MACE-MPA-0 (machine-learned potential) gives UMo4Al8 [I4/mmm] a Hill shear modulus of 61.47 GPa, a VRH-averaged elastic modulus E of 157.4 GPa, an elastic modulus C11 of 250.2 GPa, an elastic modulus C12 of 54.64 GPa, an elastic modulus C13 of 61.71 GPa and an elastic modulus C33 of 220.3 GPa.

r²SCAN+D3(BJ) predicts that CuAs2O6 [P-1] has a maximum local spin moment of 0.642 Bohr magnetons.

Stillinger-Weber (force field) predicts that Hg3SeTe2 [I-4m2] has a frequency of the lowest Γ-point optical mode (negative values denote imaginary frequencies) of 45.49 cm^-1.

GGA-PBEsol gives Fr4CuBr3 [Cmmm] a volume of 49 A^3/atom.